DFT results

Compound  Symmetry  System  Functional  Volume per atom [A^3/atom]
rhombohedral PbZnSiS₄  #160  at 4.5 GPa  PBE+D3(BJ)  19.9